[B3LYP-D4/C-PCM] second transition state in the aqueous cleavage of the Si-P bond of SiF3-PH2 (a cluster model of phosphorus-doped silicon) by F⁻, 3 further explicit waters, etchant at 1 mol/L, associative path; at this point: Si-O forms: Si-P distance (bond to the leaving group) = 2.295 Å, magnitude of the imaginary frequency = 74 cm-1, Si-O distance (forming bond) = 2.787 Å, angle between the forming bond and the bond to the leaving group = 78 degrees
[B3LYP-D4/C-PCM] the first intermediate in the aqueous cleavage of the Si-P bond of SiH2(OH)-PH2 (a cluster model of phosphorus-doped silicon) by water (helped by H3PO4), 3 further explicit waters, etchant at 1 mol/L, associative path; at this point: with the bond whole: Si-P distance (bond to the leaving group) = 2.314 Å